Simulation summary

* atomic N adsorbed on InP(100)-(2×2), ending in P dimers with one H each, at an adsorbate coverage of 0.72 per square nanometre: r2SCAN+rVV10 (remark: at best metastable, as a reacted form is lower in r2SCAN+rVV10) E$_{def}$(surface) 1.47 eV, interaction energy of the deformed adsorbate and surface -5.44 eV, nonlocal vdW term of the adsorption energy -0.07 eV, zero-point vibrational energy difference upon adsorption 0.10 eV, highest harmonic wavenumber of the adsorbate 938 cm⁻¹